DFT results

Formula & Case & Theory & Remark & Electron affinity from the bulk CBM, averaged over both surfaces [eV] \\
\hline
free-standing (110) slab of monoclinic (P21/c) HfO₂ with 8 cation layers & with 4 H2O taken up on each face per 38 Å² cell & one-shot HSE06 on r2SCAN+rVV10 orbitals and geometries & not checked against measurements; some molecules are loosely bound and turn easily; sensitive to the arrangement of H; the k-mesh can miss a band edge & 1.67 \\
free-standing (110) slab of monoclinic (P21/c) Hf₀.₅Zr₀.₅O₂ with 6 cation layers & Hf and Zr in alternate planes, bare & one-shot HSE06 on r2SCAN+rVV10 orbitals and geometries & not checked against measurements; the k-mesh can miss a band edge & 1.35 \\
antipolar o-ZrO₂ (010) film (Pbca, freestanding, 6 cation layers thick) & indexed on a 10.1 × 5.3 × 5.1 Å cell, in-plane lattice relaxed, with areas as cut, bare & r2SCAN+rVV10 & not checked against measurements; the k-mesh can miss a band edge & 4.60 \\